Computed values

Nb4ZnSi (space group P4/mcc), (101) surface, 5.9 Å film / HSE06 hybrid DFT (remark: doubtful: it includes the strain energy of another functional's geometry) / specific surface energy: 2.5 J m-2